{"formula": "Rh3Te4", "sg": "C2/m", "xc": "r²SCAN", "formation energy per atom [eV atom⁻¹]": -0.43}
{"formula": "GaNb4C3", "sg": "P6_3/mmc", "case": "spin-restricted", "xc": "r²SCAN", "formation energy per atom [eV atom⁻¹]": -0.66}
{"formula": "double perovskite TaScSr2O6", "sg": "P2_1/c", "xc": "HSE", "formation energy per atom [eV atom⁻¹]": -3.32}
{"formula": "CuSbAs2", "sg": "I-42d", "xc": "r²SCAN", "formation energy per atom [eV atom⁻¹]": 0.04}
{"formula": "Sc4ZrN4", "sg": "I4/m", "xc": "r2SCAN+rVV10", "formation energy per atom [eV atom⁻¹]": -1.96}
{"formula": "kesterite-type ZnCu2GeTe4", "xc": "r2SCAN+rVV10", "formation energy per atom [eV atom⁻¹]": -0.21}
{"formula": "Al4CdAs4S", "sg": "R3m", "xc": "r²SCAN", "formation energy per atom [eV atom⁻¹]": -0.68}
{"formula": "ZnCN2", "sg": "R-3m", "xc": "r2SCAN+rVV10", "formation energy per atom [eV atom⁻¹]": -0.14}